First-principles data

formula, symmetry, case, expt., functional, remark, result
YNiB2, Amm2, -, -, vdW-DF3-opt1, -, density of states within about 0.2 eV of the Fermi energy 0.658 states/eV per atom; average vF 2.620 10⁵ m/s
K2CN2, C2/m, -, -, DFT-PBEsol, -, cell volume per atom 17.7 A^3/atom
Sc3Br2ClI6, Cm, -, -, HSE06+D3(BJ), -, cell volume per atom 39.7 A^3/atom
CoNiAg, I4mm, -, -, DFT-HSE06, doubtful: the cell isn't fully relaxed, total magnetic moment per atom 0.99 μB per atom
ScNb4Cu, P4/mmm, -, -, PET-MAD-S 1.6 (machine-learned potential), -, lowest ω_opt(Γ) (< 0 if imaginary) -37.93 cm^-1
GaAlBiSb, Cc, -, -, r2SCAN+rVV10, -, cell volume per atom 30.2 A^3/atom
Co2Al2Ge, P-3m1, -, -, DFT-PBEsol, -, "single-crystal elastic constant C33 301.7 GPa; single-crystal elastic constant C44 101.6 GPa; polarization-averaged intraband plasma energy 4.793 eV; unscreened plasma energy in the basal plane 5.222 eV; bare c-axis plasma frequency ωp,c 3.793 eV; bulk resistivity × MFP, directional mean 10.08 10⁻¹⁶ Ω m²"
tetragonal CsAgCl2, -, -, "CsAgCl2 (Cmcm): optical gap 4.38 eV (powder, indirect, microcrystals grown with NaCl additive (Na/Ag = 0.5), Tauc plot)", TASK, -, computed bandgap 3.97 eV
ZnAu2GeS2Se2, C2, -, -, DFT-PBEsol, -, computed bandgap 0.20 eV
CoAlSi, F-43m, -, -, N12, -, density of states within about 0.2 eV of the Fermi energy 0.617 states/eV per atom; average vF 5.853 10⁵ m/s; G_VRH 57.18 GPa; E_Hill 153.7 GPa; single-crystal elastic constant C11 239.4 GPa; single-crystal elastic constant C12 127.0 GPa
TiMoSi, Fmmm, on the lattice of ZrMoSi, -, DFT-PBEsol, -, electron-phonon coupling constant λ 0.705; mean free path of electrons at room temperature 1.854 nm
Hg2SnSiSb4, I-4, -, -, SevenNet-0 (machine-learned potential), without LO-TO splitting, highest optical phonon frequency at Γ 274 cm^-1
Tl3TaSe4, I-43m, -, -, DFT (LDA), -, cell volume per atom 28.6 A^3/atom
In2Ga2AsP2Sb, P2, -2% biaxial strain in the (100) plane, -, MACE-MPA-0 (machine-learned potential), -, energy relative to the unstrained structure 4.912 meV per atom; mean in-plane stress (negative in compression) -1.502 GPa
Nb3Mo3IrAl, R3, -, -, DFT-r2SCAN, "doubtful: the average over energy may be far from the value at the Fermi level itself, and can even change the other way", density of states within about 0.2 eV of the Fermi energy 1.104 states/eV per atom
SnSiGe2, Pmm2, -0.8% uniaxial strain along [100], -, DFT-r2SCAN, -, "energy relative to the unstrained structure 0.664 meV per atom; σ (uniaxial, tension positive) -0.978 GPa"
ZnHg3Te4, Amm2, -, -, PET-OMAD-S (machine-learned potential), without LO-TO splitting, highest optical phonon frequency at Γ 169 cm^-1
SrAgSn, Imm2, -, -, DFT-r2SCAN, -, cell volume per atom 27.3 A^3/atom
LaCuZnAl2, I-4m2, -, -, DFT-PBEsol, -, cell volume per atom 19.0 A^3/atom
Al3GaSb2Bi2, Fmm2, -1% uniaxial strain along [010], -, DFT-PBEsol, -, cell volume per atom 30.3 A^3/atom
W8NbMo, P-1, -, -, DFT-r2SCAN, -, a-axis length 5.272 Å; lattice parameter b 5.273 Å; lattice constant c 6.350 Å; calculated density 17.17 g/cm³; ⟨dNN⟩ 2.739 Å; shortest Nb–X distance (X in the first shell) 2.761 Å
K3F2Br, Immm, +1.5% uniaxial strain along [100], -, SG4, without LO-TO splitting, highest optical phonon frequency at Γ 215 cm^-1
HfTi3C2, Pm, -, -, PET-OMat-S (machine-learned potential), -, cell volume per atom 14.1 A^3/atom
Zn2Y2Cu2As3P, Cm, -, -, DFT-r2SCAN, -, calculated density 6.036 g/cm³; ⟨dNN⟩ 2.527 Å; a-axis length 15.06 Å; lattice parameter b 4.061 Å; lattice constant c 7.031 Å; conventional-cell β 117.8 °